DFT results

A Nb atom (in C16H41N4Nb; bonded to 4 N, and to O of the surface) of reacted Nb(NtBu)(NEt2)3 (turned into C16H41N4Nb (with H2 from the slab, on O)) on α-cristobalite SiO2(101) with 4.9 single silanols per nm² (coverage 0.61 per nm²) was studied in HSE06 ΔSCF on r2SCAN+rVV10 geometries (remark: its lab check passed, but had no case like this; its calibration, in a metal, may not carry over; other products may be lower; less sure for a transition metal in a compound), where its Nb 3d5/2 binding energy (referenced to the vacuum level of the adsorbate-free surface, calibrated to one measured line) equals 211.34 eV.